formula & system & theory & remark & Ru 3d5/2 binding energy (referenced to the Fermi level, calibrated to one measured line) [eV] & E$_{B}$(Ru 3d5/2) − E$_{B}$(substrate Ru 3d5/2) [eV] & initial-state component of the Ru 3d5/2 binding energy shift with respect to the substrate line [eV] & ΔBE_final(Ru 3d5/2) vs. substrate peak [eV] \\
\hline
Ru(0001) surface with a 1/4 ML p(2×2) oxygen adlayer in hcp hollow sites & surface Ru atom (bonded to H and 9 Ru; 1.2 Å below the adsorbate-free surface's top heavy atom) beside the adsorbed product of the step NH3 → NH2* + H* (NH3 dissociates at a bond to H), surface coverage 0.99 nm⁻² & r²SCAN ΔSCF on r²SCAN+rVV10 geometries & the product may have lower forms & 279.52 & -0.47 & -0.38 & -0.09 \\